{"formula": "formation of [Co(NH3)5(H2O)]²⁺ from [Co(NH3)4(H2O)2]²⁺ and NH3 in aqueous solution with release of H2O", "xc": "ωB97M-V/SMD//B3LYP-D4 with no outer waters", "remark": "this method missed its lab check; the method's mean absolute error on like measurements is 8.1 log units", "log10 of the association constant at 25 °C": 2.8, "Δ_rG° at 25 °C [kJ/mol]": -16.1}
{"formula": "aqueous equilibrium [VF6]⁻ + F⁻ ⇌ [VF7]²⁻", "xc": "ωB97M-V/C-PCM//B3LYP-D4 with no outer waters", "remark": "the same calculation in ωB97M-V/SMD missed its lab check", "log10 of the association constant at 25 °C": -8.9}
{"formula": "the aqueous equilibrium [Ga(H2O)6]³⁺ + CH4N2S ⇌ [Ga(CH4N2S)(H2O)5]³⁺ + H2O", "case": "ligand, in any protonation state: thiourea", "xc": "DLPNO-CCSD(T)/CBS//B3LYP-D4 plus ωB97M-V/SMD solvation with no outer waters", "remark": "the same calculation in ωB97M-V/SMD missed its lab check; the method's mean absolute error on like measurements is 9.5 log units", "log10 of the association constant at 25 °C": -0.8}
{"formula": "aqueous-phase ligand exchange [Ru(H2O)6]²⁺ + CH2N5⁻ → [Ru(CH2N5)(H2O)5]⁺ + H2O", "case": "ligand, in any protonation state: 5-aminotetrazolate", "xc": "ωB97M-V/C-PCM//B3LYP-D4 with no outer waters", "remark": "the same calculation in ωB97M-V/SMD missed its lab check", "log10 of the association constant at 25 °C": 14.3}
{"formula": "the aqueous equilibrium [FeF3(H2O)2]⁻ + F⁻ ⇌ [FeF4]²⁻ + 2 H2O", "xc": "r2SCAN-D4/SMD//B3LYP-D4 with no outer waters", "remark": "the same calculation in ωB97M-V/SMD missed its lab check; the method's mean absolute error on like measurements is 8.8 log units", "log10 of the association constant at 25 °C": 10.7}
{"formula": "[Mg(H2O)6]²⁺ + C2O4²⁻ = [Mg(C2O4)(H2O)4] + 2 H2O (aqueous)", "case": "ligand, in any protonation state: oxalate", "xc": "ωB97M-V/C-PCM//B3LYP-D4 with no outer waters", "remark": "the same calculation in ωB97M-V/SMD missed its lab check", "log10 of the association constant at 25 °C": 17.7}
{"formula": "ligand-exchange equilibrium [Bi(H2O)8]³⁺ + C2H4NO2⁻ ⇄ [Bi(C2H5NO2)(OH)(H2O)3]²⁺ + 4 H2O in aqueous medium", "case": "ligand, in any protonation state: glycinate", "xc": "DLPNO-CCSD(T)/CBS//B3LYP-D4 plus ωB97M-V/SMD solvation with no outer waters", "remark": "the same calculation in ωB97M-V/SMD missed its lab check; the method's mean absolute error on like measurements is 9.5 log units", "log10 of the association constant at 25 °C": 23.3}
{"formula": "formation of [Cu(C3H6NO2)(H2O)] and 3 H2O from [Cu(H2O)4]⁺ and C3H6NO2⁻ in aqueous solution", "case": "ligand, in any protonation state: β-alaninate", "xc": "r2SCAN-D4/SMD//B3LYP-D4 with no outer waters", "remark": "the same calculation in ωB97M-V/SMD missed its lab check; the method's mean absolute error on like measurements is 8.8 log units", "log10 of the association constant at 25 °C": 13.3}
{"formula": "substitution equilibrium [Al(H2O)6]³⁺ + Cl⁻ ⇄ [AlCl(H2O)5]²⁺ + H2O in aqueous medium", "xc": "PBE0-D3(BJ)/SMD//B3LYP-D4 with 12 explicit outer waters", "remark": "the same calculation in ωB97M-V/SMD missed its lab check; the method's mean absolute error on like measurements is 2.2 log units", "log10 of the association constant at 25 °C": -4.3}
{"formula": "aqueous complexation reaction [Fe(H2O)6]3+ + C6H5N3 = [Fe(C6H5N3)(H2O)5]3+ + H2O", "case": "ligand, in any protonation state: benzotriazole", "xc": "ωB97M-V/C-PCM//B3LYP-D4 with no outer waters", "remark": "the same calculation in ωB97M-V/SMD missed its lab check", "log10 of the association constant at 25 °C": 2.2}
{"formula": "[Mg(H2O)6]²⁺ + C2H6O7P2²⁻ = [Mg(C2H6O7P2)(H2O)4] + 2 H2O (aqueous)", "case": "ligand, in any protonation state: 1-hydroxyethane-1,1-diphosphonate", "xc": "ωB97M-V/SMD//B3LYP-D4 with 12 explicit outer waters", "remark": "this method missed its lab check; the method's mean absolute error on like measurements is 1.8 log units", "log10 of the association constant at 25 °C": 6.4, "Δ_rG° at 25 °C [kJ/mol]": -36.8}
{"formula": "[Ru(H2O)6]³⁺(aq) + C6H4O2²⁻(aq) ⇌ [Ru(C6H4O2)(H2O)4]⁺(aq) + 2 H2O", "case": "ligand, in any protonation state: catecholate", "xc": "LC-ωPBE-D3(BJ)/SMD//B3LYP-D4 with no outer waters", "remark": "the same calculation in ωB97M-V/SMD missed its lab check; the method's mean absolute error on like measurements is 8.8 log units", "log10 of the association constant at 25 °C": 46.1}
{"formula": "aqueous-phase ligand substitution [Cd(H2O)7]²⁺ + HO2⁻ → [Cd(HO2)(H2O)5]⁺ + 2 H2O", "case": "ligand, in any protonation state: peroxide", "xc": "ωB97M-V/SMD//B3LYP-D4 with 12 explicit outer waters plus a DLPNO-CCSD(T) correction found without them", "remark": "the same calculation in ωB97M-V/SMD missed its lab check; the method's mean absolute error on like measurements is 2.3 log units", "log10 of the association constant at 25 °C": 5.3}
{"formula": "aqueous equilibrium [Cd(H2O)7]²⁺ + C2H4O7P2⁴⁻ ⇌ [Cd(C2H4O7P2)(H2O)4]²⁻ + 3 H2O", "case": "ligand, in any protonation state: 1-hydroxyethane-1,1-diphosphonate", "xc": "LC-ωPBE-D3(BJ)/SMD//B3LYP-D4 with no outer waters", "remark": "the same calculation in ωB97M-V/SMD missed its lab check; the method's mean absolute error on like measurements is 8.8 log units", "log10 of the association constant at 25 °C": 28.7}
{"formula": "the aqueous equilibrium [Sr(H2O)9]²⁺ + C3H2O4²⁻ ⇌ [Sr(C3H2O4)(H2O)6] + 3 H2O", "case": "ligand, in any protonation state: malonate", "xc": "ωB97M-V/C-PCM//B3LYP-D4 with no outer waters", "remark": "the same calculation in ωB97M-V/SMD missed its lab check", "log10 of the association constant at 25 °C": 11.1}
{"formula": "aqueous equilibrium [Sr(H2O)9]²⁺ + C2H4O7P2⁴⁻ ⇌ [Sr(C2H4O7P2)(H2O)5]²⁻ + 4 H2O", "case": "ligand, in any protonation state: 1-hydroxyethane-1,1-diphosphonate", "xc": "PBE0-D3(BJ)/SMD//B3LYP-D4 with no outer waters", "remark": "the same calculation in ωB97M-V/SMD missed its lab check; the method's mean absolute error on like measurements is 8.8 log units", "log10 of the association constant at 25 °C": 20.4}
{"formula": "aqueous-phase ligand substitution [Ga(C2H4NO2)(H2O)4]²⁺ + C2H4NO2⁻ → [Ga(C2H4NO2)2(H2O)2]⁺ + 2 H2O", "case": "ligand, in any protonation state: glycinate", "xc": "ωB97M-V/C-PCM//B3LYP-D4 with no outer waters", "remark": "the same calculation in ωB97M-V/SMD missed its lab check", "log10 of the association constant at 25 °C": 27.7}
{"formula": "formation of [Al(H2PO2)(H2O)5]²⁺ from [Al(H2O)6]³⁺ and H2PO2⁻ in aqueous solution with release of H2O", "case": "ligand, in any protonation state: hypophosphite", "xc": "DLPNO-CCSD(T)/CBS//B3LYP-D4 plus ωB97M-V/SMD solvation with no outer waters", "remark": "the same calculation in ωB97M-V/SMD missed its lab check; the method's mean absolute error on like measurements is 9.5 log units", "log10 of the association constant at 25 °C": 13.9}
{"formula": "aqueous-phase ligand exchange [Co(H2O)6]²⁺ + C4H4NO2⁻ → [Co(C4H4NO2)(H2O)5]⁺ + H2O", "case": "ligand, in any protonation state: succinimidate", "xc": "r2SCAN-D4/SMD//B3LYP-D4 with 12 explicit outer waters", "remark": "the same calculation in ωB97M-V/SMD missed its lab check; the method's mean absolute error on like measurements is 1.9 log units; a structure keeps a stray imaginary mode", "log10 of the association constant at 25 °C": 8.7}
{"formula": "the aqueous equilibrium [Zn(H2O)6]²⁺ + H2NSO3⁻ ⇌ [Zn(H2NSO3)(H2O)5]⁺ + H2O", "case": "ligand, in any protonation state: sulfamate", "xc": "ωB97M-V/SMD//B3LYP-D4 with 12 explicit outer waters", "remark": "this method missed its lab check; the method's mean absolute error on like measurements is 1.8 log units; a structure keeps a stray imaginary mode", "log10 of the association constant at 25 °C": 1.7, "Δ_rG° at 25 °C [kJ/mol]": -9.7}
{"formula": "[Al(H2O)6]³⁺(aq) + C2O4²⁻(aq) ⇌ [Al(C2O4)(H2O)4]⁺(aq) + 2 H2O", "case": "ligand, in any protonation state: oxalate", "xc": "r2SCAN-D4/SMD//B3LYP-D4 with no outer waters", "remark": "the same calculation in ωB97M-V/SMD missed its lab check; the method's mean absolute error on like measurements is 8.8 log units", "log10 of the association constant at 25 °C": 23.2}
{"formula": "formation of [Ga(HS)(H2O)5]²⁺ from [Ga(H2O)6]³⁺ and HS⁻ in aqueous solution with release of H2O", "case": "ligand, in any protonation state: sulfide", "xc": "ωB97M-V/SMD//B3LYP-D4 with 12 explicit outer waters plus a DLPNO-CCSD(T) correction found without them", "remark": "the same calculation in ωB97M-V/SMD missed its lab check; the method's mean absolute error on like measurements is 2.3 log units", "log10 of the association constant at 25 °C": 7.4}
{"formula": "the aqueous equilibrium [Cu(H2O)4]⁺ + C4H4NO2⁻ ⇌ [Cu(C4H4NO2)(H2O)] + 3 H2O", "case": "ligand, in any protonation state: succinimidate", "xc": "ωB97M-V/C-PCM//B3LYP-D4 with no outer waters", "remark": "the same calculation in ωB97M-V/SMD missed its lab check", "log10 of the association constant at 25 °C": 12.9}
{"formula": "the aqueous equilibrium [TiF(H2O)5]²⁺ + F⁻ ⇌ [TiF2(H2O)4]⁺ + H2O", "xc": "ωB97M-V/C-PCM//B3LYP-D4 with no outer waters", "remark": "the same calculation in ωB97M-V/SMD missed its lab check", "log10 of the association constant at 25 °C": 26.5}